DFT results

r2SCAN+rVV10 predicts that a surface O atom (bonded to H and Si, and to Hf of the adsorbate; donating an H bond to O; level with the adsorbate-free surface's top heavy atom) beside the adsorbed product of the step O-HfCl3* + H2Se → O-HfCl2(SeH)* + HCl (earlier: HfCl4 binds at O-H and loses Cl as HCl) on α-cristobalite SiO2(101) with 4.9 Q³ silanols/nm² (surface coverage 0.61 nm⁻²) (remark: the product may have lower forms) has an O–H bond length of 0.98 Å, an O–Si bond length of 1.68 Å, a bond length between surface O and adsorbate Hf of 2.34 Å and a H···O distance as donor D in D–H···O of 2.22 Å.
r2SCAN+rVV10 predicts that a surface O atom (bonded to H, and to Si of the adsorbate; donating an H bond to O; 0.8 Å above the adsorbate-free surface's top heavy atom) beside intact adsorbed SiCl4 on hydroxylated MgO(111) surface with 13.1 bridging OH groups per nm² (surface coverage 1.09 nm⁻²) (remark: a bond of the surface opens) has an O–H bond length of 1.00 Å, a bond length between surface O and adsorbate Si of 1.68 Å and a H···O distance as donor D in D–H···O of 1.75 Å.
r2SCAN+rVV10 predicts that a surface O atom (bonded to H and Zr; accepting an H bond from O; 0.3 Å above the adsorbate-free surface's top heavy atom) beside intact adsorbed SiMe2(NMe2)2 on hydroxylated m-ZrO2(-111) slab with 4.5 bridge-bonded OH per nm² of surface (surface coverage 0.75 nm⁻²) (remark: a bond of the surface opens) has an O–H bond length of 0.96 Å, an O–Zr bond length of 2.08 Å and a H-bond distance as acceptor, measured to the H on the donor O of 1.92 Å.
r2SCAN+rVV10 predicts that a surface O atom (bonded to H and Hf, and to Si of the adsorbate; 0.6 Å above the adsorbate-free surface's top heavy atom) beside reacted SiMe3Cl (split into C3H9Si (on O) and Cl (on Hf)) on HfO2(-111) (monoclinic, hydroxylated, 2.3 terminal OH nm⁻² + 2.3 bridging OH nm⁻²) (surface coverage 0.76 nm⁻²) (remark: other products may be lower) has an O–H bond length of 0.97 Å, an O–Hf bond length of 2.22 Å and a bond length between surface O and adsorbate Si of 1.72 Å.
r2SCAN+rVV10 gives an O atom (bonded to H and O, and to Al of the surface) of intact adsorbed H2O2 on clean (0001) face of Al2O3 in the alpha phase (surface coverage 0.73 nm⁻²) an O–H bond length of 0.98 Å, a d_O-O of 1.46 Å, a bond length between adsorbate O and surface Al of 1.93 Å and a height relative to the topmost heavy atom of the surface before adsorption of 2.1 Å.
r2SCAN+rVV10 predicts that an O atom (bonded to H and Si) of gaseous silanol (SiH3(OH)) (gas phase, single molecule) has an O–H bond length of 0.96 Å and an O–Si bond length of 1.65 Å.
r2SCAN+rVV10 predicts that an O atom (bonded to H and C, and to Zn of the surface; donating an H bond to O) of intact adsorbed MeOH on hydroxylated (0001) slab of wurtzite ZnO (bridging OH: 5.6 nm⁻²) (surface coverage 0.92 nm⁻²) (remark: the slab has an unscreened polarization field; a bond of the surface opens) has an O–H bond length of 1.06 Å, an O–C bond length of 1.42 Å, a bond length between adsorbate O and surface Zn of 2.04 Å, a H···O distance as donor D in D–H···O of 1.42 Å and a height relative to the topmost heavy atom of the surface before adsorption of 0.7 Å.
r2SCAN+rVV10 gives an O atom (in H2O, which has no bond to the surface; bonded to 2 H; accepting an H bond from O) of reacted H2O2 (split into OH (with H from the slab, on Si) and H2O (with no bond to the surface)) on hydrogen-terminated 4H-SiC(0001) with a single Si–H bond on every outermost Si atom (surface coverage 1.02 nm⁻²) (remark: other products may be lower) an O–H bond length of 0.96 Å, a H-bond distance as acceptor, measured to the H on the donor O of 1.75 Å and a height relative to the topmost heavy atom of the surface before adsorption of 3.6 Å.
r2SCAN+rVV10 gives an O atom (bonded to H and C, and to Co of the surface) of intact adsorbed iPrOH on adsorbate-free Co(0001) (surface coverage 1.19 nm⁻²) an O–H bond length of 0.97 Å, an O–C bond length of 1.46 Å, a bond length between adsorbate O and surface Co of 2.14 Å and a height relative to the topmost heavy atom of the surface before adsorption of 2.3 Å.
r2SCAN+rVV10 gives a surface O atom (bonded to H, and to Si of the adsorbate; 1.7 Å above the adsorbate-free surface's top heavy atom) beside reacted SiH3(NiPr2) (split into C6H14NSi (on Ir and O), 2 × H (on Ir) and OH (with O from the slab, with no bond to the surface)) on Ir(111) with one fcc-bound O atom per four top-layer Ir atoms (2×2 periodicity) (surface coverage 0.98 nm⁻²) (remark: other products may be lower) an O–H bond length of 0.97 Å and a bond length between surface O and adsorbate Si of 1.64 Å.
r2SCAN+rVV10 gives a surface O atom (bonded to H and Ga, and to Mo of the adsorbate; 0.1 Å below the adsorbate-free surface's top heavy atom; one of 2 alike) beside the adsorbed product of the step O-H* + MoO2Cl2 → O-MoO2Cl* + HCl on GaN(0001) with its top Ga layer fully capped by OH and H2O in a 3:1 ratio (surface coverage 0.95 nm⁻²) (remark: the slab has an unscreened polarization field; the surface is metastable, as it has a lower form; the product may have lower forms) an O–H bond length of 0.97 Å, an O–Ga bond length of 1.84 Å and a bond length between surface O and adsorbate Mo of 2.34 Å.
r2SCAN+rVV10 gives an O atom (bonded to H and C, and to Al of the surface) of intact adsorbed acetic acid on bare Al(111) (coverage 0.91 per nm²) an O–H bond length of 0.97 Å, an O–C bond length of 1.59 Å, a bond length between adsorbate O and surface Al of 1.91 Å and a height relative to the topmost heavy atom of the surface before adsorption of 2.0 Å.